DFT results

DD-PBE0 on HSE06 geometries predicts that a Ni-on-Ti substitution in anatase (O2Ti) (charge -2, spin 1, about D2d symmetry, nucleus: Ni with 6 O at 2.01 to 2.09 Å, part of the defect and with the most spin) (remark: transition-metal guests' couplings missed their lab check; the orbital term is left out, and may be large) has an axial ⁶¹Ni hyperfine coupling b (A∥ = a + 2b) of 0.14 MHz.
DD-PBE0 on HSE06 geometries predicts that the Ni interstitial in sapphire (Al2O3) (charge +3, spin 1/2, about Ci symmetry, nucleus: Ni with 6 O at 1.85 to 1.98 Å and 2 Al at 2.27 to 2.28 Å, part of the defect and with the most spin) (remark: transition-metal guests' couplings missed their lab check; the orbital term is left out, and may be large) has an axial ⁶¹Ni hyperfine coupling b (A∥ = a + 2b) of -74.1 MHz.
r2SCAN on HSE06 geometries predicts that Ni on Zr's site in monoclinic ZrO2 (P21/c) (charge -2, spin 1, about C1 symmetry, nucleus: Ni with 5 O at 1.98 to 2.27 Å, part of the defect and with the most spin) (remark: transition-metal guests' couplings missed their lab check; the orbital term is left out, and may be large) has an axial ⁶¹Ni hyperfine coupling b (A∥ = a + 2b) of 3.39 MHz.
DFT-HSE06 predicts that a Ni-on-Al substitution in AlN (charge -2, spin 1/2, about Cs symmetry, nucleus: Ni with 4 N at 2.06 to 2.18 Å, part of the defect and with the most spin) (remark: transition-metal guests' couplings missed their lab check; the orbital term is left out, and may be large) has an axial ⁶¹Ni hyperfine coupling b (A∥ = a + 2b) of -80.1 MHz.
r2SCAN on HSE06 geometries predicts that a Ni-on-B substitution in BN (F-43m, No. 216) (charge +1, spin 1, about Cs symmetry, nucleus: Ni with 4 N at 1.77 Å, part of the defect and with the most spin) (remark: transition-metal guests' couplings missed their lab check; the orbital term is left out, and may be large) has an axial ⁶¹Ni hyperfine coupling b (A∥ = a + 2b) of 26.7 MHz.